hybrid DFT (HSE06) run on low quartz (SiO₂), nearest-neighbor Ga_Si–P_Si pair, charge -1, spin 1/2, about C1 symmetry (remark: this charge is never the stable one) finished: integrated spin density summed over all Ga sites = 0.00 electrons, integrated spin density summed over all O sites = 0.46 electrons, integrated spin density summed over all P sites = 0.52 electrons, integrated spin density summed over all Si sites = 0.01 electrons
r²SCAN-D4/SMD//B3LYP-D4 run on the aqueous cleavage of the Si-O bond of Si(OSiH3)3-OH (a cluster model of SiO2) by H2SO4, 3 further explicit waters, etchant at 1 mol/L, its parts already together, associative path (remark: this method missed its lab check) finished: activation free energy at 25 °C (largest rise from the reactants or any earlier minimum) = 77.5 kJ/mol, lg(k/s⁻¹) per bond from Eyring theory at 25 °C and c(preassociated etchant) = 1 mol/L = -0.8
RPBE//r²SCAN+rVV10 run on H-passivated Si(001)-(2×1) with +1.5% biaxial in-plane strain, reaction H* + H* → H2(g) (recombinative desorption) at neighbouring atoms of two dimers in one row (Si-H and Si-H), 2.44 nm² cell (remark: not checked against measurements) finished: energy change of reaction, final state = separated products = 2.07 eV, ΔE_rxn (adsorbed products, before desorption) = 2.10 eV, desorption energy of the gas-phase product = -0.03 eV
r²SCAN+rVV10 run on fluorinated α-Al₂O₃(0001) with 10.2×10¹⁴ F/cm², reaction Al* + PMe3(g) → Al(PMe3)* at a top Al atom (originally bonded to 3 F and 3 O), in a rebuilt form of the surface, 1.37 nm² cell (remark: not checked against measurements; a state may be metastable; the starting site has a lower form; the surface has many rebuilt forms, and lower ones may exist) finished: ΔE of ligand uptake = -2.20 eV
rev-vdW-DF2 run on NbBr₅(a) + Si(a) → NbBr₄(a) + SiBr(a) on NbSi₂(101̄2) (Si-terminated) (remark: this method missed its lab check; further bonds break past the saddle) finished: activation barrier from reactants adsorbed at infinite separation = 0.44 eV
DFT (r2SCAN) run on low-density amorphous InGaZnO₄ (5.24 g/cm³), Ga atom (bonded to 4 O; 3.26 Å from the defect) at an O vacancy (charge +2; the missing O was bonded to 2 Ga and 1 Zn; nearest metals Ga at 2.2 Å, Zn at 2.3 Å, Ga at 2.6 Å, Zn at 3.0 Å and Ga at 3.3 Å) (remark: not checked against measurements; a learned potential made the glass; the structure isn't a minimum in HSE06; includes a lasting rearrangement of the glass; without the cell's charged background, about 0.2 eV higher per unit of positive charge; with the core hole its sign may differ) finished: initial-state Ga 1s core-level shift (CLS) from the mean Ga binding energy in the defect-free film = -0.34 eV, initial-state Ga 1s core-level shift (CLS) from the same atom's binding energy in the pristine structure = -0.08 eV
DFT (r2SCAN) run on ferroelectric orthorhombic ZrO₂, Re_Zr defect (remark: the spin is unsure) finished: number of unpaired electrons (q = +3) = 0.0, number of unpaired electrons (q = +2) = 1, number of unpaired electrons (q = +1) = 2, number of unpaired electrons (q = 0) = 3, number of unpaired electrons (q = -1) = 2, number of unpaired electrons (q = -2) = 1
RPBE//rev-vdW-DF2 run on scission of surface-bound CCHCHCHCCHCHC into surface-bound CHCHCHC and CCHCHC on Rh(111) predosed with O to 6.0 atoms/nm², 1.01 nm² cell (remark: the layer rearranges into a higher form than its reference, and a lower one may exist) finished: activation energy of the reverse reaction from the separately adsorbed products = 0.80 eV, transition-state energy relative to that on the clean surface, both referenced to the gas phase = 1.63 eV